Relaxed structures from a DFT study of Ca on B's site at the coherent twin boundary on (111) in BP (F-43m); a rotation twin

They can include metastable forms, forms that only their symmetry keeps from distorting, and reference structures, such as a clean host or a free molecule. Many lattices were held, and may come from another functional. Learned potentials proposed many of the starting structures, and made any amorphous part.

A periodic cell with the fault and a point defect at one site (167 B, 1 Ca and 168 P atoms, charge -1), relaxed in r2SCAN:
336
Lattice="9.6139 -5.5506 0 0 11.1011 0 0 0 36.678" pbc="T T T"
P 9.613 -5.549 1.93
P 4.806 -2.775 1.929
P 8.011 -2.774 1.93
P 3.203 0.001 1.929
P 6.408 0.001 1.929
P 9.612 0.002 1.929
P 1.601 2.776 1.929
P 4.805 2.776 1.929
P 8.01 2.777 1.93
P 3.203 5.552 1.929
P 6.408 5.552 1.93
P 1.601 8.327 1.929
B 6.408 -3.699 2.581
B 9.613 -3.699 2.582
B 1.601 -0.924 2.581
B 4.805 -0.924 2.579
B 8.01 -0.923 2.58
B 3.203 1.851 2.581
B 6.407 1.852 2.58
B 9.612 1.852 2.581
B 1.6 4.627 2.58
B 4.805 4.627 2.58
B 8.01 4.627 2.581
B 3.204 7.403 2.58
P 6.407 -3.698 4.54
P 9.611 -3.697 4.54
P 1.6 -0.923 4.54
P 4.804 -0.924 4.537
P 8.008 -0.922 4.538
P 3.201 1.852 4.539
P 6.405 1.853 4.537
P 9.611 1.853 4.539
P 1.599 4.629 4.537
P 4.803 4.628 4.538
P 8.008 4.628 4.54
P 3.203 7.404 4.537
B 8.009 -4.623 5.191
B 3.202 -1.848 5.19
B 6.406 -1.847 5.189
B 9.611 -1.846 5.19
B 1.599 0.927 5.191
B 4.804 0.926 5.188
B 8.006 0.929 5.188
B 3.2 3.704 5.188
B 6.405 3.703 5.19
B 9.611 3.704 5.191
B 1.601 6.48 5.188
B 4.803 6.478 5.189
P 8.006 -4.622 7.149
P 3.202 -1.848 7.148
P 6.404 -1.846 7.147
P 9.609 -1.842 7.147
P 1.598 0.928 7.15
P 4.801 0.925 7.144
P 8.005 0.931 7.144
P 3.197 3.705 7.144
P 6.401 3.702 7.147
P 9.609 3.704 7.15
P 1.6 6.482 7.144
P 4.802 6.479 7.147
B 9.609 -5.547 7.803
B 4.805 -2.773 7.8
B 8.006 -2.769 7.798
B 3.201 0.002 7.801
B 6.405 0.004 7.802
B 9.61 0.015 7.79
B 1.597 2.78 7.799
B 4.793 2.773 7.79
B 8.005 2.779 7.799
B 3.2 5.554 7.802
B 6.402 5.554 7.798
B 1.6 8.33 7.8
P 9.609 -5.547 9.788
P 4.806 -2.774 9.782
P 8.006 -2.764 9.779
P 3.201 0 9.784
P 6.403 0.004 9.788
P 9.609 0.023 9.766
P 1.594 2.786 9.781
P 4.786 2.77 9.766
P 7.999 2.779 9.782
P 3.199 5.555 9.788
P 6.397 5.551 9.779
P 1.602 8.33 9.784
B 8.001 -4.619 10.433
B 3.209 -1.851 10.438
B 6.404 -1.846 10.445
B 9.607 -1.813 10.406
B 1.602 0.93 10.44
B 4.799 0.926 10.444
B 8.005 0.932 10.443
B 3.196 3.704 10.443
B 6.375 3.689 10.407
B 9.61 3.699 10.441
B 1.598 6.484 10.443
B 4.802 6.479 10.445
P 9.609 -1.816 12.346
P 6.378 3.689 12.348
P 8.007 -4.622 12.387
P 3.202 -1.848 12.394
P 6.405 -1.846 12.409
P 1.601 0.928 12.398
P 4.8 0.924 12.408
P 8.005 0.93 12.407
P 3.198 3.704 12.407
P 9.611 3.701 12.399
P 1.601 6.483 12.408
P 4.802 6.479 12.409
B 1.609 -0.929 13.05
B 0 1.904 12.954
B 7.967 4.6 12.958
B 6.41 -3.7 13.057
B 4.802 -0.926 13.065
B 8.007 -0.918 13.058
B 6.399 1.849 13.057
B 3.2 1.853 13.063
B 9.61 1.853 13.063
B 1.599 4.636 13.057
B 4.799 4.627 13.059
B 3.204 7.406 13.065
P 0.036 2.16 14.838
P 7.771 4.445 14.845
P 6.419 -3.706 15.024
P 1.678 -0.969 14.998
P 4.823 -0.932 15.038
P 7.994 -0.897 15.038
P 3.208 1.847 15.032
P 6.385 1.812 15.036
P 4.774 4.627 15.038
P 1.625 4.666 15.036
P 0.004 7.399 15.032
P 3.219 7.391 15.038
B 4.815 -2.78 15.686
B 8.013 -2.729 15.661
B 3.233 -0.016 15.679
B 6.396 -0.008 15.685
B 7.973 2.713 15.669
B 1.637 2.84 15.668
B 4.805 2.773 15.687
B 6.371 5.525 15.662
B 0.002 5.553 15.687
B 3.206 5.567 15.685
B 1.63 8.309 15.679
Ca 9.317 -5.365 16.28
P 4.815 -2.78 17.656
P 8.03 -2.775 17.661
P 3.215 -0.007 17.655
P 6.415 -0.005 17.66
P 1.607 2.778 17.651
P 4.811 2.767 17.658
P 8.011 2.77 17.651
P 3.212 5.548 17.66
P 6.418 5.535 17.66
P 0.009 5.551 17.658
P 1.613 8.32 17.655
B 3.212 -1.855 18.322
B 6.415 -1.858 18.32
B 4.813 0.919 18.325
B 8.02 0.919 18.321
B 0.012 3.701 18.324
B 3.214 3.696 18.32
B 6.415 3.69 18.324
B 1.611 6.473 18.325
B 4.817 6.474 18.32
B 7.961 -4.597 18.426
B 1.679 0.959 18.387
B 0.008 9.166 18.386
P 0.031 11.082 18.684
P 3.219 -1.859 20.293
P 6.416 -1.858 20.295
P 4.82 0.923 20.297
P 8.023 0.915 20.296
P 0.011 3.699 20.296
P 3.219 3.695 20.295
P 6.415 3.691 20.296
P 1.61 6.465 20.297
P 4.816 6.473 20.296
P 7.98 -4.608 20.369
P 1.662 0.947 20.353
P 0.01 9.187 20.352
B 4.817 -0.928 20.945
B 8.017 -0.933 20.945
B 6.422 1.841 20.948
B 1.617 4.618 20.948
B 4.816 4.623 20.945
B 3.212 7.392 20.946
B 6.386 -3.687 20.999
B 1.628 -0.941 20.97
B 0.014 1.862 20.974
B 3.251 1.866 20.999
B 8.008 4.606 20.974
B 0.009 7.352 20.999
P 6.402 -3.696 22.94
P 1.618 -0.935 22.922
P 4.816 -0.93 22.912
P 8.02 -0.932 22.912
P 6.42 1.844 22.914
P 0.011 1.852 22.925
P 3.231 1.855 22.939
P 1.613 4.618 22.914
P 4.817 4.621 22.912
P 8.015 4.614 22.925
P 0.009 7.376 22.939
P 3.212 7.395 22.912
B 4.806 -2.775 23.583
B 8.016 -2.778 23.576
B 0.01 -0.006 23.568
B 3.218 -0.003 23.575
B 6.418 -0.006 23.567
B 1.617 2.773 23.577
B 4.826 2.776 23.584
B 8.021 2.763 23.577
B 0.009 5.534 23.583
B 3.214 5.545 23.567
B 6.414 5.547 23.575
B 1.611 8.315 23.575
P 4.808 -2.776 25.535
P 8.018 -2.779 25.532
P 0.008 -0.005 25.527
P 3.215 -0.004 25.531
P 6.417 -0.005 25.527
P 1.612 2.772 25.533
P 4.822 2.774 25.536
P 8.019 2.768 25.533
P 0.008 5.538 25.536
P 3.213 5.546 25.527
P 6.415 5.546 25.531
P 1.611 8.319 25.531
B 8.018 -4.63 26.182
B 3.209 -1.853 26.19
B 6.414 -1.854 26.185
B 1.611 0.921 26.183
B 4.817 0.922 26.185
B 8.019 0.917 26.185
B 0.008 3.692 26.191
B 3.215 3.697 26.186
B 6.42 3.697 26.191
B 1.61 6.468 26.185
B 4.812 6.472 26.185
B 0.008 9.245 26.183
P 8.017 -4.629 28.165
P 3.209 -1.853 28.169
P 6.414 -1.854 28.166
P 1.608 0.921 28.165
P 4.813 0.921 28.166
P 8.017 0.92 28.166
P 0.006 3.695 28.169
P 3.211 3.697 28.167
P 6.416 3.697 28.169
P 1.608 6.471 28.166
P 4.812 6.472 28.166
P 0.006 9.247 28.165
B 4.812 -2.779 28.825
B 8.016 -2.78 28.824
B 0.006 -0.004 28.822
B 3.21 -0.003 28.825
B 6.415 -0.004 28.825
B 1.609 2.771 28.824
B 4.813 2.772 28.825
B 8.018 2.771 28.825
B 0.006 5.546 28.825
B 3.21 5.547 28.825
B 6.415 5.548 28.825
B 1.607 8.321 28.824
P 4.811 -2.778 30.779
P 8.015 -2.778 30.779
P 0.004 -0.003 30.777
P 3.208 -0.002 30.779
P 6.413 -0.003 30.779
P 1.607 2.772 30.779
P 4.811 2.773 30.779
P 8.016 2.772 30.779
P 0.004 5.548 30.779
P 3.209 5.548 30.779
P 6.413 5.549 30.779
P 1.606 8.323 30.779
B 6.413 -3.702 31.431
B 1.606 -0.928 31.43
B 4.81 -0.927 31.431
B 8.015 -0.928 31.431
B 0.004 1.847 31.43
B 3.209 1.848 31.432
B 6.413 1.848 31.431
B 1.606 4.623 31.431
B 4.811 4.623 31.431
B 8.015 4.623 31.43
B 0.004 7.398 31.432
B 3.208 7.398 31.431
P 6.411 -3.702 33.389
P 1.604 -0.927 33.388
P 4.809 -0.926 33.388
P 8.013 -0.927 33.388
P 0.002 1.848 33.388
P 3.207 1.849 33.389
P 6.411 1.849 33.388
P 1.604 4.624 33.388
P 4.809 4.624 33.388
P 8.014 4.624 33.388
P 0.002 7.399 33.389
P 3.206 7.399 33.388
B 8.013 -4.627 34.04
B 3.206 -1.851 34.04
B 6.411 -1.851 34.04
B 1.604 0.924 34.04
B 4.809 0.924 34.04
B 8.013 0.924 34.04
B 0.002 3.699 34.04
B 3.207 3.699 34.04
B 6.411 3.7 34.04
B 1.604 6.474 34.04
B 4.809 6.475 34.04
B 0.002 9.25 34.04
P 8.012 -4.626 35.998
P 3.205 -1.85 35.998
P 6.41 -1.85 35.998
P 1.602 0.925 35.998
P 4.807 0.925 35.998
P 8.012 0.925 35.998
P 0 3.7 35.998
P 3.205 3.7 35.998
P 6.409 3.7 35.998
P 1.602 6.476 35.998
P 4.807 6.475 35.998
P 0 9.251 35.998
B 4.807 -2.775 36.649
B 8.012 -2.775 36.649
B 0 0 36.65
B 3.205 0 36.649
B 6.409 0 36.649
B 1.602 2.775 36.649
B 4.807 2.776 36.649
B 8.012 2.776 36.649
B 0 5.551 36.649
B 3.205 5.551 36.649
B 6.41 5.551 36.649
B 1.602 8.326 36.649

A periodic cell with the fault and a point defect at one site (167 B, 1 Ca and 168 P atoms, charge -1), relaxed in r2SCAN:
336
Lattice="9.6139 -5.5506 0 0 11.1011 0 0 0 36.678" pbc="T T T"
P 8.009 -2.775 1.93
P 3.202 0 1.93
P 6.406 0 1.93
P 9.611 0 1.93
P 1.599 2.775 1.93
P 4.804 2.775 1.93
P 8.009 2.775 1.931
P 3.202 5.551 1.93
P 6.406 5.55 1.931
P 9.611 5.55 1.931
P 1.599 8.326 1.93
P 4.804 8.325 1.93
B 9.611 -3.701 2.582
B 4.804 -0.926 2.581
B 8.008 -0.925 2.581
B 3.201 1.85 2.582
B 6.406 1.85 2.581
B 9.611 1.85 2.582
B 1.598 4.626 2.581
B 4.804 4.625 2.582
B 8.008 4.625 2.583
B 3.202 7.401 2.581
B 6.406 7.4 2.582
B 1.599 10.176 2.582
P 9.608 -3.702 4.542
P 4.801 -0.928 4.539
P 8.006 -0.926 4.54
P 3.198 1.848 4.541
P 6.403 1.849 4.54
P 9.608 1.849 4.541
P 1.596 4.625 4.539
P 4.801 4.624 4.54
P 8.006 4.624 4.542
P 3.199 7.4 4.539
P 6.404 7.399 4.542
P 1.597 10.175 4.542
B 6.404 -1.851 5.191
B 9.608 -1.851 5.192
B 1.596 0.923 5.194
B 4.801 0.921 5.189
B 8.004 0.924 5.19
B 3.196 3.7 5.189
B 6.403 3.699 5.192
B 9.608 3.7 5.194
B 1.598 6.475 5.19
B 4.8 6.474 5.191
B 8.006 6.474 5.194
B 3.199 9.249 5.192
P 6.402 -1.852 7.15
P 4.797 0.918 7.146
P 8.002 0.923 7.147
P 3.192 3.698 7.146
P 1.596 6.475 7.148
P 4.798 6.473 7.149
P 9.605 -1.85 7.15
P 1.593 0.922 7.153
P 6.398 3.696 7.151
P 9.606 3.698 7.153
P 8.004 6.474 7.153
P 3.198 9.247 7.151
B 8.002 -2.776 7.803
B 3.196 -0.005 7.803
B 6.4 -0.003 7.805
B 9.606 0.005 7.796
B 1.592 2.773 7.802
B 4.787 2.766 7.79
B 8.004 2.771 7.801
B 3.196 5.547 7.805
B 6.4 5.55 7.801
B 9.605 5.548 7.809
B 1.595 8.322 7.804
B 4.802 8.321 7.801
P 8.002 -2.773 9.787
P 3.194 -0.009 9.787
P 6.398 -0.004 9.791
P 9.604 0.009 9.775
P 1.587 2.775 9.786
P 4.777 2.761 9.765
P 7.994 2.771 9.784
P 3.193 5.546 9.791
P 6.395 5.543 9.784
P 9.605 5.547 9.795
P 1.595 8.322 9.789
P 4.802 8.319 9.783
B 6.399 -1.855 10.449
B 9.602 -1.829 10.424
B 1.595 0.923 10.45
B 4.791 0.917 10.444
B 8.001 0.923 10.445
B 3.187 3.694 10.442
B 6.367 3.679 10.395
B 9.603 3.693 10.448
B 1.592 6.475 10.449
B 4.797 6.471 10.446
B 8 6.475 10.445
B 3.206 9.239 10.438
P 6.371 3.68 12.34
P 8.01 -4.615 12.407
P 6.4 -1.854 12.414
P 9.604 -1.829 12.372
P 1.596 0.922 12.411
P 4.793 0.912 12.408
P 7.999 0.918 12.408
P 3.184 3.697 12.405
P 1.594 6.476 12.414
P 4.791 6.471 12.408
P 0.002 9.248 12.409
P 3.202 9.242 12.393
B 0.003 1.899 13.014
B 4.777 4.622 13.048
B 7.986 4.614 12.957
B 4.795 -0.936 13.069
B 8.002 -0.927 13.066
B 3.196 1.847 13.069
B 6.392 1.828 13.051
B 9.602 1.848 13.067
B 1.589 4.629 13.066
B 3.197 7.399 13.069
B 6.4 7.394 13.062
B 1.621 10.161 13.051
P 7.219 4.153 14.667
P 0.047 2.077 14.935
P 6.411 -3.702 15.028
P 4.805 -0.941 15.044
P 7.983 -0.907 15.042
P 3.196 1.841 15.04
P 6.371 1.785 15.041
P 4.722 4.617 15.036
P 1.6 4.656 15.044
P 0.005 7.399 15.035
P 3.21 7.38 15.043
P 1.679 10.126 15
B 8.018 -2.737 15.675
B 3.217 -0.013 15.692
B 6.381 -0.034 15.695
B 9.599 0 15.691
B 7.98 2.688 15.698
B 1.638 2.832 15.692
B 4.787 2.758 15.698
B 6.297 5.547 15.686
B 3.168 5.561 15.695
B 1.631 8.306 15.684
B 4.804 8.316 15.693
Ca 8.959 5.392 15.843
P 4.822 -2.773 17.661
P 8.034 -2.774 17.659
P 3.228 0.003 17.667
P 6.422 -0.004 17.664
P 1.627 2.787 17.666
P 4.81 2.769 17.664
P 8.024 2.782 17.668
P 6.422 5.541 17.666
P 0.014 5.553 17.661
P 3.215 5.555 17.664
P 1.62 8.324 17.662
P 0.101 0.024 18.169
B 6.428 -1.853 18.324
B 3.219 -1.848 18.323
B 4.827 0.921 18.329
B 8.03 0.924 18.322
B 0.019 3.703 18.321
B 3.221 3.709 18.33
B 6.416 3.694 18.322
B 1.617 6.479 18.328
B 4.822 6.484 18.321
B 8.017 -4.607 18.391
B 1.714 0.981 18.419
B 0.029 9.212 18.398
P 8.001 -4.607 20.327
P 6.425 -1.852 20.294
P 3.223 -1.849 20.289
P 4.827 0.929 20.299
P 8.031 0.925 20.294
P 1.675 0.96 20.349
P 0.018 3.704 20.289
P 3.226 3.705 20.299
P 6.425 3.701 20.29
P 1.616 6.475 20.297
P 4.825 6.481 20.294
P 0.02 9.211 20.334
B 4.825 -0.923 20.946
B 8.027 -0.925 20.944
B 6.429 1.851 20.947
B 1.621 4.627 20.948
B 4.825 4.631 20.947
B 3.219 7.402 20.945
B 6.411 -3.689 20.982
B 1.628 -0.922 20.955
B 0.023 1.858 20.954
B 3.254 1.871 21.001
B 8.027 4.623 20.95
B 0.017 7.379 20.988
P 6.415 -3.691 22.928
P 1.623 -0.923 22.913
P 4.823 -0.923 22.91
P 8.028 -0.924 22.909
P 0.018 1.856 22.912
P 3.24 1.864 22.939
P 6.428 1.854 22.912
P 1.619 4.627 22.911
P 4.826 4.63 22.912
P 8.027 4.627 22.911
P 0.017 7.388 22.931
P 3.221 7.404 22.909
B 4.817 -2.769 23.576
B 8.026 -2.771 23.568
B 0.017 0.003 23.562
B 3.225 0.005 23.57
B 6.426 0.003 23.564
B 1.622 2.78 23.571
B 4.834 2.785 23.583
B 8.029 2.776 23.569
B 0.016 5.545 23.578
B 3.221 5.553 23.564
B 6.425 5.555 23.569
B 1.619 8.326 23.569
P 4.817 -2.77 25.529
P 8.026 -2.771 25.526
P 0.014 0.003 25.522
P 3.22 0.003 25.527
P 6.424 0.003 25.523
P 1.617 2.779 25.527
P 4.828 2.783 25.533
P 8.026 2.778 25.527
P 0.014 5.548 25.53
P 3.219 5.554 25.523
P 6.423 5.553 25.526
P 1.617 8.328 25.526
B 8.025 -4.622 26.179
B 3.217 -1.846 26.185
B 6.422 -1.847 26.18
B 1.616 0.928 26.179
B 4.822 0.929 26.181
B 8.025 0.927 26.181
B 0.014 3.701 26.186
B 3.22 3.704 26.181
B 6.426 3.705 26.188
B 1.616 6.477 26.18
B 4.82 6.479 26.18
B 0.014 9.254 26.179
P 8.022 -4.623 28.162
P 3.214 -1.847 28.165
P 6.419 -1.847 28.162
P 1.613 0.928 28.162
P 4.818 0.928 28.163
P 8.022 0.928 28.163
P 0.01 3.702 28.165
P 3.215 3.704 28.163
P 6.421 3.704 28.166
P 1.613 6.478 28.162
P 4.817 6.478 28.162
P 0.01 9.254 28.162
B 4.816 -2.772 28.821
B 8.021 -2.773 28.822
B 0.01 0.003 28.82
B 3.214 0.003 28.821
B 6.419 0.003 28.821
B 1.613 2.778 28.822
B 4.817 2.778 28.821
B 8.022 2.778 28.822
B 0.01 5.553 28.821
B 3.214 5.554 28.821
B 6.419 5.554 28.822
B 1.611 8.328 28.821
P 4.814 -2.773 30.776
P 8.018 -2.773 30.777
P 0.007 0.003 30.776
P 3.211 0.003 30.777
P 6.416 0.002 30.776
P 1.609 2.778 30.777
P 4.814 2.778 30.776
P 8.019 2.778 30.777
P 0.007 5.553 30.776
P 3.211 5.553 30.776
P 6.416 5.554 30.777
P 1.609 8.328 30.776
B 6.415 -3.698 31.429
B 1.608 -0.923 31.429
B 4.813 -0.923 31.429
B 8.018 -0.923 31.429
B 0.006 1.853 31.429
B 3.211 1.853 31.429
B 6.416 1.853 31.429
B 1.609 4.628 31.429
B 4.813 4.628 31.429
B 8.018 4.628 31.429
B 0.006 7.403 31.429
B 3.211 7.403 31.429
P 6.412 -3.698 33.387
P 1.605 -0.923 33.387
P 4.81 -0.923 33.387
P 8.015 -0.923 33.387
P 0.003 1.852 33.387
P 3.208 1.852 33.387
P 6.412 1.852 33.387
P 1.605 4.627 33.387
P 4.81 4.627 33.387
P 8.015 4.627 33.387
P 0.003 7.403 33.387
P 3.208 7.403 33.387
B 8.014 -4.624 34.039
B 3.207 -1.848 34.039
B 6.412 -1.848 34.039
B 1.605 0.927 34.039
B 4.81 0.927 34.039
B 8.014 0.927 34.039
B 0.003 3.702 34.039
B 3.207 3.702 34.039
B 6.412 3.702 34.039
B 1.605 6.477 34.039
B 4.81 6.477 34.039
B 0.003 9.253 34.039
P 8.011 -4.624 35.998
P 3.205 -1.849 35.998
P 6.409 -1.849 35.998
P 1.602 0.926 35.998
P 4.807 0.926 35.998
P 8.011 0.926 35.997
P 0 3.701 35.998
P 3.204 3.701 35.997
P 6.409 3.701 35.998
P 1.602 6.477 35.998
P 4.807 6.477 35.997
P 0 9.252 35.998
B 4.807 -2.775 36.649
B 8.011 -2.774 36.649
B 0 0.001 36.65
B 3.204 0.001 36.649
B 6.409 0.001 36.649
B 1.602 2.776 36.649
B 4.806 2.776 36.649
B 8.011 2.776 36.65
B -0.001 5.552 36.649
B 3.204 5.551 36.649
B 6.409 5.551 36.65
B 1.602 8.327 36.649

A periodic cell with the fault and a point defect at one site (167 B, 1 Ca and 168 P atoms, charge -1), relaxed in r2SCAN:
336
Lattice="9.6139 -5.5506 0 0 11.1011 0 0 0 36.678" pbc="T T T"
P 4.81 -2.776 1.932
P 8.015 -2.776 1.932
P 0.003 -0.001 1.932
P 3.207 -0.001 1.932
P 6.412 0 1.932
P 1.605 2.775 1.932
P 4.809 2.775 1.931
P 8.014 2.775 1.932
P 6.412 5.55 1.932
P 0.003 5.55 1.932
P 3.208 5.55 1.932
P 1.605 8.325 1.932
B 6.412 -3.7 2.584
B 1.605 -0.925 2.584
B 4.81 -0.925 2.583
B 8.015 -0.925 2.583
B 0.003 1.85 2.584
B 3.207 1.85 2.584
B 6.411 1.851 2.582
B 1.605 4.626 2.583
B 4.81 4.625 2.582
B 8.015 4.625 2.584
B 0.003 7.401 2.583
B 3.208 7.401 2.582
P 6.413 -3.698 4.543
P 1.606 -0.922 4.543
P 4.81 -0.922 4.541
P 8.015 -0.922 4.541
P 0.003 1.853 4.543
P 3.207 1.853 4.543
P 6.411 1.854 4.54
P 1.606 4.629 4.541
P 4.81 4.628 4.541
P 8.015 4.628 4.543
P 0.003 7.404 4.542
P 3.209 7.404 4.54
B 8.015 -4.623 5.195
B 3.209 -1.847 5.193
B 6.413 -1.846 5.192
B 1.605 0.928 5.195
B 4.81 0.928 5.192
B 8.013 0.93 5.19
B 0.003 3.705 5.193
B 3.208 3.705 5.192
B 6.412 3.704 5.193
B 1.608 6.48 5.19
B 4.81 6.478 5.192
B 0.003 9.255 5.195
P 6.413 -1.844 7.149
P 8.012 0.935 7.147
P 3.208 3.707 7.15
P 1.608 6.485 7.147
P 4.811 6.48 7.149
P 8.015 -4.62 7.153
P 3.21 -1.844 7.151
P 1.606 0.931 7.153
P 4.81 0.93 7.15
P 0.003 3.71 7.151
P 6.411 3.706 7.152
P 0.003 9.258 7.153
B 4.815 -2.772 7.798
B 8.013 -2.768 7.802
B 0.003 0.007 7.809
B 3.21 0.006 7.804
B 6.413 0.007 7.806
B 1.608 2.782 7.802
B 4.807 2.779 7.801
B 8.013 2.783 7.804
B 0.003 5.57 7.791
B 3.208 5.557 7.806
B 6.411 5.556 7.805
B 1.607 8.334 7.803
P 4.82 -2.772 9.777
P 8.017 -2.76 9.784
P 0.003 0.008 9.795
P 3.212 0.006 9.788
P 6.413 0.01 9.791
P 1.605 2.79 9.784
P 4.804 2.781 9.782
P 8.01 2.787 9.788
P 0.004 5.582 9.766
P 3.208 5.561 9.791
P 6.41 5.557 9.789
P 1.611 8.338 9.787
B 8.012 -4.615 10.448
B 3.228 -1.851 10.428
B 6.414 -1.842 10.445
B 1.609 0.934 10.446
B 4.809 0.934 10.45
B 8.014 0.941 10.444
B 0.004 3.746 10.394
B 3.207 3.709 10.446
B 6.398 3.703 10.436
B 1.607 6.492 10.442
B 4.812 6.484 10.449
B 0.003 9.257 10.45
P 0.003 3.742 12.339
P 3.226 -1.852 12.377
P 6.411 -1.837 12.409
P 1.613 0.92 12.407
P 4.81 0.933 12.415
P 8.009 0.942 12.407
P 3.21 3.714 12.408
P 6.402 3.704 12.39
P 1.61 6.493 12.406
P 4.812 6.482 12.415
P 8.009 6.473 12.409
P 0.002 9.257 12.412
B 0.004 1.876 12.956
B 7.988 4.613 13.046
B 1.616 4.651 13.049
B 1.641 10.151 13.022
B 6.415 -3.69 13.066
B 4.811 -0.918 13.067
B 8.002 -0.901 13.05
B 3.205 1.86 13.063
B 6.407 1.863 13.069
B 4.81 4.632 13.069
B 0.003 7.408 13.069
B 3.215 7.41 13.067
P 9.609 -2.778 14.664
P 4.837 -0.913 15.042
P 7.977 -0.859 15.04
P 3.206 1.847 15.029
P 6.396 1.855 15.044
P 4.786 4.632 15.043
P 7.916 4.565 14.991
P 1.639 4.699 15.037
P -0.001 7.412 15.041
P 3.231 7.391 15.044
P 6.408 7.396 15.034
P 1.756 10.047 14.95
B 4.816 -2.765 15.692
B 7.956 -2.703 15.695
B 3.238 -0.024 15.677
B 6.394 0.037 15.696
B 9.612 0.024 15.698
B 4.802 2.783 15.693
B 7.993 2.761 15.692
B 1.658 2.866 15.687
B 6.378 5.532 15.683
B 3.231 5.579 15.695
B 1.632 8.277 15.692
Ca 0.119 0.653 15.861
P 8.016 -2.79 17.667
P 3.201 -0.022 17.66
P 6.404 -0.012 17.664
P 9.611 -0.002 17.664
P 8.006 2.749 17.667
P 1.592 2.765 17.666
P 4.806 2.759 17.662
P 3.207 5.537 17.664
P 6.404 5.533 17.662
P 1.605 8.297 17.667
P 4.806 8.31 17.662
P 9.598 5.446 18.188
B 6.403 -1.869 18.322
B 9.61 -1.855 18.323
B 4.8 0.908 18.326
B 8.003 0.906 18.33
B 3.208 3.681 18.322
B 6.408 3.683 18.323
B 1.606 6.455 18.33
B 4.807 6.459 18.328
B 3.201 9.231 18.323
B 1.625 0.911 18.393
B 9.611 3.57 18.42
B 7.971 6.466 18.396
P 6.404 -1.869 20.295
P 9.611 -1.866 20.291
P 1.63 0.923 20.329
P 4.803 0.91 20.296
P 8.009 0.903 20.3
P 3.204 3.68 20.295
P 6.405 3.681 20.29
P 1.6 6.452 20.301
P 4.805 6.461 20.297
P 7.973 6.476 20.333
P 3.203 9.231 20.291
P 9.612 3.617 20.351
B 4.804 -0.941 20.946
B 8.006 -0.946 20.948
B 6.407 1.831 20.948
B 1.602 4.604 20.948
B 4.805 4.609 20.946
B 3.201 7.382 20.949
B 9.61 -3.715 20.951
B 3.219 1.841 20.984
B 9.612 1.793 21.004
B 8.006 4.599 20.955
B 6.386 7.394 20.988
B 1.602 10.149 20.955
P 9.612 -3.716 22.912
P 4.804 -0.942 22.911
P 8.009 -0.945 22.913
P 3.214 1.839 22.93
P 6.407 1.833 22.912
P 9.612 1.811 22.942
P 1.601 4.605 22.913
P 4.805 4.608 22.91
P 8.007 4.605 22.914
P 3.202 7.384 22.912
P 6.394 7.39 22.932
P 1.602 10.156 22.914
B 8.007 -2.793 23.571
B 3.204 -0.017 23.57
B 6.407 -0.018 23.565
B 9.612 -0.031 23.584
B 1.602 2.758 23.57
B 4.811 2.762 23.577
B 8.009 2.753 23.572
B 3.203 5.533 23.565
B 6.405 5.534 23.57
B 9.612 5.532 23.564
B 1.6 8.304 23.572
B 4.798 8.313 23.579
P 8.01 -2.791 25.528
P 3.204 -0.016 25.527
P 6.408 -0.016 25.525
P 9.613 -0.024 25.535
P 1.601 2.76 25.528
P 4.81 2.762 25.531
P 8.009 2.758 25.529
P 3.203 5.535 25.525
P 6.407 5.534 25.528
P 9.613 5.535 25.524
P 1.602 8.309 25.529
P 4.8 8.313 25.532
B 6.407 -1.865 26.182
B 9.613 -1.87 26.19
B 1.601 0.91 26.181
B 4.807 0.91 26.182
B 8.01 0.907 26.183
B 3.205 3.685 26.182
B 6.41 3.686 26.187
B 9.612 3.685 26.181
B 1.601 6.458 26.183
B 4.805 6.461 26.182
B 8.01 6.46 26.181
B 3.201 9.237 26.188
P 6.409 -1.862 28.165
P 1.602 0.912 28.164
P 4.807 0.913 28.164
P 8.011 0.912 28.165
P 0 3.686 28.168
P 3.204 3.688 28.164
P 6.409 3.688 28.167
P 1.602 6.463 28.165
P 4.806 6.463 28.165
P 8.011 6.463 28.164
P -0.001 9.238 28.164
P 3.203 9.239 28.167
B 8.011 -2.788 28.824
B 3.204 -0.011 28.824
B 6.409 -0.012 28.824
B 1.603 2.762 28.824
B 4.807 2.763 28.823
B 8.012 2.763 28.824
B 0 5.538 28.824
B 3.205 5.538 28.824
B 6.409 5.539 28.824
B 1.601 8.314 28.824
B 4.806 8.314 28.823
B 0 11.089 28.822
P 8.012 -2.785 30.779
P 3.205 -0.009 30.779
P 6.41 -0.01 30.779
P 1.603 2.765 30.779
P 4.808 2.766 30.779
P 8.012 2.766 30.779
P 0.001 5.541 30.779
P 3.205 5.541 30.779
P 6.41 5.541 30.779
P 1.602 8.316 30.779
P 4.807 8.316 30.779
P 0 11.092 30.778
B 4.808 -0.934 31.431
B 8.012 -0.934 31.431
B 0.001 1.841 31.431
B 3.206 1.841 31.432
B 6.41 1.841 31.431
B 1.603 4.616 31.431
B 4.808 4.616 31.431
B 8.012 4.616 31.431
B 0.001 7.391 31.432
B 3.205 7.392 31.431
B 6.41 7.392 31.432
B 1.603 10.167 31.431
P 4.808 -0.932 33.389
P 8.013 -0.932 33.389
P 0.002 1.843 33.389
P 3.206 1.844 33.39
P 6.411 1.843 33.389
P 1.604 4.619 33.389
P 4.809 4.619 33.389
P 8.013 4.619 33.389
P 0.002 7.394 33.39
P 3.206 7.394 33.389
P 6.411 7.394 33.39
P 1.604 10.169 33.389
B 6.411 -1.856 34.042
B 1.604 0.919 34.042
B 4.809 0.919 34.042
B 8.013 0.919 34.041
B 0.002 3.694 34.041
B 3.206 3.694 34.042
B 6.411 3.694 34.041
B 1.604 6.469 34.041
B 4.809 6.469 34.042
B 8.013 6.469 34.041
B 0.002 9.245 34.041
B 3.206 9.245 34.041
P 6.412 -1.854 36
P 1.605 0.921 36
P 4.809 0.921 36
P 8.014 0.921 36
P 0.002 3.697 36
P 3.207 3.697 36
P 6.411 3.697 36
P 1.605 6.472 36
P 4.809 6.472 36
P 8.014 6.472 36
P 0.002 9.247 36
P 3.207 9.247 36
B 8.014 -2.779 36.652
B 3.207 -0.003 36.652
B 6.412 -0.003 36.651
B 1.605 2.772 36.652
B 4.809 2.772 36.651
B 8.014 2.772 36.651
B 0.002 5.548 36.651
B 3.207 5.547 36.651
B 6.412 5.547 36.652
B 1.605 8.323 36.651
B 4.81 8.323 36.651
B 0.002 11.098 36.652
